compound & symmetry & case & method & remark & result \\
\hline
F interstitial in amorphous Ga-Zn-O (Ga:Zn = 1:1) & - & at a site where it rests at charge -1 as a fluoride ion, with F bonded to Ga at 1.88 Å, Zn at 2.15 Å, Fermi level at the conduction band minimum, against ½F2 & r²SCAN & a learned potential made the glass; not checked against measurements; one site in one model & E$_{f}$ (q = -1) -3.78 eV \\
gas-phase dissociation V(O)Me3 → V(O)Me2 + CH3 & - & - & PBE0-D3(BJ)//ωB97X-D3(BJ) & not checked against measurements & bond dissociation energy at 0 K 2.34 eV \\
Ti2N & P42/mnm & F trapped at a vacancy of Ti, F next to 5 Ti and 2 N & RPBE on rescaled r²SCAN geometries & not checked against measurements & binding energy E$_{b}$ between the vacancy and the F interstitial (zero-point vibrations omitted, positive if binding is favourable) 1.33 eV; F–vacancy binding energy (relative to interstitial F, positive for attraction, with r2SCAN ZPE correction) 1.33 eV \\
Mo(110) (clean surface) & - & bis(diethylamino)silane adsorbed on a full inhibitor layer of aniline (bound by aniline → C6H6N* + ½ H2; 2.6 per nm²), less one molecule per cell,, 1.54 nm² cell, gas at 10 Pa & transition-state theory on rev-vdW-DF2//r²SCAN+rVV10 & not checked against measurements; with estimated vibrations & log10 θ$_{eq}$ of the intact molecule at 250 °C, neglecting reactions 0.0 \\
loss of one H atom from adsorbed CCHCH$_{2}$CHCCHCH$_{2}$CO to the Ir(111) surface, leaving CCHCH$_{2}$CHCCCH$_{2}$CO* and H* & - & - & harmonic transition-state theory on rev-vdW-DF2 & this method missed its lab check on barriers & log10 k$_{fwd}$ (s⁻¹) at 200 °C 8.1; log10 k$_{fwd}$ (s⁻¹) at 300 °C 9.1; log10 k$_{fwd}$ (s⁻¹) at 400 °C 9.8; common logarithm of the rate constant of the back reaction in s⁻¹ per site, at 300 °C and unit coverages 6.7 \\
molybdenum phosphide (MoP) & P$\bar{6}$m2 & suspended (0001)-oriented film, 3.02 nm in thickness,, 19 atomic layers, both faces P-terminated, 300 K, current along [11-20], by projection on atomic spheres & r²SCAN & - & proportion of the total ballistic conductance G$_{bal}$ in atomic plane 7 from the top (a plane of phosphorus) 0.4 %; proportion of the total ballistic conductance G$_{bal}$ in atomic plane 8 from the top (a plane of molybdenum) 10.1 %; proportion of the total ballistic conductance G$_{bal}$ in atomic plane 9 from the top (a plane of phosphorus) 0.5 %; proportion of the total ballistic conductance G$_{bal}$ in atomic plane 10 from the top (a plane of molybdenum) 10.3 % \\
surface reaction CHNH* → CNH* + H* on the Si-terminated IrSi(011) surface (axes b < a < c) & - & - & harmonic transition-state theory on r²SCAN+rVV10//rev-vdW-DF2 & the same calculation in rev-vdW-DF2 missed its lab check on barriers & log10 k$_{fwd}$ (s⁻¹) at 200 °C 0.8; log10 k$_{fwd}$ (s⁻¹) at 300 °C 3.0; log10 k$_{fwd}$ (s⁻¹) at 400 °C 4.5; common logarithm of the rate constant of the back reaction in s⁻¹ per site, at 300 °C and unit coverages 6.0 \\
the gas-phase dissociation Ta(tBu)Cl4⁻ → TaCl4⁻ + tBu & - & - & ωB97M-V//ωB97X-D3(BJ) & not checked against measurements; a ground state's spin is unsure & energy of dissociation at 0 K 2.26 eV \\
t-phase Hf$_{0.5}$Zr$_{0.5}$O$_{2}$ (space group P42/nmc) with 6.25 cation% Ce & - & clamped to the polar phase's (001) plane at -2% biaxial strain, in its own lowest orientation, one quasi-random Hf15Zr15Ce2O64 cell & PBEsol & the same calculation in r2SCAN+rVV10 missed its lab check & average low-frequency dielectric constant at constant strain 43.4; ε$_{⊥}$ at constant strain (4-fold axis in-plane) 56.4; smallest principal static relative permittivity, strain-clamped 21.0; intermediate principal static κ at fixed strain 52.6; largest principal low-frequency dielectric constant, clamped (fixed strain) 56.5 \\
clean (2 × 1) Si(001) surface & - & band of the Si-H stretch of SiH bonded to three Si (one mode per cell) at the reacting site after the step BH3(g) → BH2* + H* (at the two atoms of one dimer (bare Si and bare Si)), 2.4 nm² cell & r²SCAN+rVV10 & not checked against measurements; this method's intensities are noisy on Si and Ge, and weak ones by twofold or more; the product may have lower forms & IR band intensity per simulation cell (electric field along the surface normal) 6.7 km/mol \\
H-covered 4H-SiC(000-1) & - & neutral S atom on C's site, 0.98 nm² cell & HSE06-D3(BJ)//r²SCAN+rVV10 & a state is metallic, and so sensitive to the k-mesh; its electronic state is in doubt; its k-points omit Γ, so the gap may be too wide & calculated gap of the thin slab with its surface states (with S in the top atomic layer, without that site's H) 0.00 eV \\
freestanding (100)-oriented Hf$_{0.5}$Zr$_{0.5}$O$_{2}$ thin film 6 cation layers thick, cut from the ferroelectric orthorhombic Pca2_1 phase & - & polar axis c, Hf and Zr in alternate planes, with 2 H2O taken up on each face per 26 Å² cell & one-shot HSE06 on r²SCAN+rVV10 orbitals and geometries & not checked against measurements & relative energy (references: bulk monoclinic P21/c and free H$_{2}$O, 0 K) 73.7 meV per cation; relative energy of the parent bulk polymorph, referenced to bulk monoclinic P21/c 66.1 meV per cation \\
gas-phase oxidative addition Ir(Me-amd)(CO)2 + H2 → IrH2(Me-amd)(CO)2 & - & Me-amd: N,N'-dimethylacetamidinate & ωB97X-D3(BJ) & - & Hirshfeld charge on Ir in the product 0.12 e \\
a-In–Ga–Zn–O with cation ratio In:Ga:Zn = 1:2:1 & - & O atom (neighbours Ga at 1.82 Å (which has 4 O), In at 2.06 Å (4 O), In at 2.24 Å (5 O); 3.21 Å from the defect) at an O vacancy (charge +2; the missing O was bonded to 2 Ga and 1 Zn; nearest metals Zn at 2.1 Å, Ga at 2.7 Å, Ga at 2.9 Å, Ga at 3.3 Å and Ga at 3.3 Å) & HSE06 on r²SCAN geometries & such values missed their lab check; a learned potential made the glass; includes a lasting rearrangement of the glass; the sign means little, as η is near 1 & C_Q(¹⁷O) 4.93 MHz; EFG asymmetry parameter η 0.91 \\
the gas-phase dissociation HCNH → HNC + H & - & parent molecule: iminomethyl radical & PBE0-D3(BJ)//ωB97X-D3(BJ) & not checked against measurements & bond dissociation energy at 0 K 1.55 eV \\
clean (110) surface of RuAl & - & C atom (in C14H17Ru; bonded to H, 2 C and Ru; one of 4 alike) of reacted Ru(EtCp)2 (split into C14H17Ru (on Al and Ru) and H (on Ru)), coverage 1.00 per nm² & r²SCAN+rVV10 & other products may be lower & r(C-H) 1.08 Å; minimum C–C bond length 1.44 Å; largest bonded C–C distance 1.47 Å; r(C-Ru) 2.27 Å; z coordinate relative to the highest non-hydrogen atom of the slab without adsorbate 3.2 Å \\
amorphous In-Zn oxide (In:Zn = 1:5) & - & 10 O atoms (those within 4 Å of the defect) at interstitial H (charge -1; as H on metal; nearest metals Zn at 1.6 Å, In at 2.1 Å, Zn at 2.6 Å, Zn at 3.2 Å and Zn at 3.2 Å) & r²SCAN & not checked against measurements; a learned potential made the glass; usually not the lowest form at this charge; without the cell's charged background, about 0.2 eV higher per unit of positive charge & average defect-induced change in the initial-state O 1s binding energy of the same atoms -0.24 eV \\
heterostructure of SiO$_{2}$ on 4H-SiC with (11$\bar{2}$0) substrate orientation & - & C atom (bonded to 4 Si at 1.83 to 2.10 Å; 1.3 Å from the defect's centre; 0.7 Å into the 4H-SiC from the interface) at an O vacancy (charge 0; 0.6 Å into the amorphous SiO2 from the interface) in a stack & HSE06 ΔSCF & atoms' shifts narrowly missed their lab check; one small model of the interface & C 1s core-level shift relative to the mean binding energy inside defect-free 4H-SiC 0.05 eV \\
amorphous Nb$_{2}$O$_{5}$ with one added Mo atom & - & charge +1, Fermi level at mid-gap, mean over cells' lowest sites & HSE06 on r²SCAN geometries & not checked against measurements; a learned potential made the glass & solution energy referenced to the isolated Mo atom -5.92 eV \\
freestanding (011)-oriented HfO$_{2}$ thin film 12 cation layers thick, cut from the ferroelectric orthorhombic Pca2_1 phase & - & polar axis c, 1×2 cell, with 1 × (O²⁻ added on the positive face and O²⁻ taken off on the negative face) per 74 Å² cell & r²SCAN+rVV10 & not checked against measurements & average cation Bader charge in cation layer 7 (counted from the positive polar surface) 2.66 e; average cation Bader charge in cation layer 8 (counted from the positive polar surface) 2.66 e; average cation Bader charge in cation layer 9 (counted from the positive polar surface) 2.66 e; average cation Bader charge in cation layer 10 (counted from the positive polar surface) 2.65 e; average cation Bader charge in cation layer 11 (counted from the positive polar surface) 2.65 e; average cation Bader charge in cation layer 12 (counted from the positive polar surface) 2.59 e \\
Ru & P63/mmc & in compression along [10-10], other stresses relaxed & r²SCAN & past the first instability in r2SCAN & compressive Cauchy stress at a compressive strain of 11% 65.9 GPa; compressive Cauchy stress at a compressive strain of 12% 67.1 GPa; compressive Cauchy stress at a compressive strain of 12.2% 66.7 GPa; compressive Cauchy stress at a compressive strain of 12.5% 64.6 GPa; compressive Cauchy stress at a compressive strain of 12.8% 64.5 GPa \\
cyclo-CCH(O)CHCHCHCH$_{2}$_ads at the Rh(211) surface & - & - & rev-vdW-DF2 & this method missed its lab check & reaction energy to form it from the gases H$_{2}$O, CH$_{4}$ and H$_{2}$ 5.35 eV \\
Cu + SiCl$_{4}$ product channel of the gas-phase CuCl + SiCl$_{3}$ reaction & - & - & transition-state theory with Eckart tunneling on ωB97M-V//ωB97X-D3(BJ) & not checked against measurements; in ωB97M-V at 300 °C it's limited by collisions, so only an upper bound; overstated, as the saddle lies below the reactants & decadic logarithm of the reaction rate constant in cm³ per molecule per second at 100 °C in the high-pressure limit -9.5; decadic logarithm of the reaction rate constant in cm³ per molecule per second at 200 °C in the high-pressure limit -9.5; decadic logarithm of the reaction rate constant in cm³ per molecule per second at 300 °C in the high-pressure limit -9.5; decadic logarithm of the reaction rate constant in cm³ per molecule per second at 400 °C in the high-pressure limit -9.7 \\
bare WC(0001), ending in W & - & etch step HBr(g) → Br (on 3 W) + H (on 3 W) (HBr breaking its H-Br bond), 0.88 nm² cell & r²SCAN+rVV10 & not checked against measurements; no saddle was found & energy barrier from the start of the reaction path 0.00 eV \\
Cl-decorated O vacancy near the interface of amorphous Al$_{2}$O$_{3}$ on amorphous InGaZnO$_{4}$ & - & 6.4 Å into the amorphous InGaZnO4 from interface 1 & HISS & one site in one model; includes a wider rearrangement of the stack; not checked against measurements & Cl binding energy at fixed charge state q = +1 (free-atom reference, positive = bound) 3.62 eV; detachment energy of chlorine as a free atom when the Fermi level lies at the conduction band edge of amorphous InGaZnO$_{4}$ 2.94 eV \\
γ-magnesium silver antimonide & - & r2SCAN structure & HSE06 & without dispersion, so weakly bound layers or chains may lie too far apart & ρ₀ × λ, isotropic constant electron mean free path 52.7 ×10⁻¹⁶ Ω m² \\
AuSiY & P6$_{3}$/mmc & r2SCAN structure & r²SCAN + Boltzmann transport with a constant relaxation time & this method missed its lab check on Hall coefficients for a constant mean free path; the mean Hall coefficient's sign depends on the scattering that is assumed & ordinary R$_{H}$ at 295 K (H ∥ a, low-field limit, negative if electron-like) 2.15 ×10⁻¹⁰ m³/C; ordinary part of the weak-field Hall coefficient at 295 K for H//c (R$_{H}$ < 0 if electron-like) 18.5 ×10⁻¹⁰ m³/C; orientation-averaged normal Hall coefficient at 295 K (low field, negative for n-type conduction) 7.62 ×10⁻¹⁰ m³/C \\
a-In–Ga–Zn–O with cation ratio In:Ga:Zn = 1:4:1 & - & H atom (neighbours Ga at 1.56 Å (which has 3 O); nearest O at 2.76 and 2.77 Å) at an O vacancy holding two H (charge +2; as one H on metal and a hydroxyl; the missing O was bonded to 3 Ga; nearest metals Ga at 1.8 Å, Ga at 2.4 Å, Ga at 2.8 Å, Ga at 2.9 Å and Ga at 3.1 Å) & r²SCAN & such values missed their lab check, which had only other elements; a learned potential made the glass & ²H quadrupole coupling C_Q (eQV_zz/h) 0.076 MHz; EFG asymmetry parameter η 0.05 \\
Cu(111) (clean surface) & - & tetrakis(dimethylamido)hafnium adsorbed on a full inhibitor layer of butyl(dimethylamino)dimethylsilane (bound by SiMe2(nBu)(NMe2) → SiC8H20N* + ½ H2; 1.3 per nm²), less one molecule per cell,, 1.48 nm² cell, gas at 10 Pa & transition-state theory on optB88-vdW//r²SCAN+rVV10 & not checked against measurements; with estimated vibrations & log10 θ$_{eq}$ of the intact molecule at 250 °C, neglecting reactions -5.9 \\
CoSi$_{2}$(111) slab with one Ti atom substituted at the Co site 0.7 Å below its Si-terminated surface & - & - & RPBE on rescaled rev-vdW-DF2 geometries & the same calculation in rev-vdW-DF2 missed its lab check on pure metals; the thin clean slab is slightly more stable with its upper planes slid & incorporation energy of Ti in place of Co with respect to crystalline Ti and ferromagnetic crystalline Co 0.89 eV \\
zinc-blende InAs & F-43m & interstitial B & r²SCAN+rVV10 & - & d$_{min}$(B–As), q = +3 2.04 Å; d$_{min}$(B–As), q = +1 1.84 Å \\
alpha-cristobalite SiO$_{2}$ (101) surface carrying 4.9 × 10¹⁴ single silanols/cm² & - & band of the rock of SiH3 bonded to O (2 modes per cell) at the reacting site after the step Hf-O-H* + SiH3(NiPr2) → Hf-O-SiH3* + HNiPr2 (earlier: HfCl4 binds at O-H and loses Cl as HCl, then H2O replaces the grafted group's Cl with OH, releasing HCl (three times)), 1.6 nm² cell & r²SCAN+rVV10 & not checked against measurements; the product may have lower forms & IR band intensity per simulation cell (electric field along the surface normal) 27 km/mol \\